Task: estimate the DFT (PBEsol) result for tetragonal TaRuN (P4/nmm, no. 129).
Answer: lowest optical phonon at the zone centre (negative if imaginary) 73.23 cm⁻¹

Q: What does PET-OMAD-S (machine-learned potential) give for HfV2B6 (R-3m)?
A: The formation energy is -0.82 eV/atom.